Computed values

compound	space group	case	theory	log10 F self-diffusivity (or upper limit) in MD simulations with a DFT-corrected force field at T = 800 K and 4% F-site vacancy concentration [cm²/s]	log σ_ion (or upper bound) for F from DFT-corrected MLIP MD at T = 800 K and 4% F-site vacancy concentration [S/cm]
tetragonal Pb2BiF7	I4	element: F, temperature: 800, vacancies: 4	PET-MAD corrected by r²SCAN, by classical dynamics	-5.45	-0.40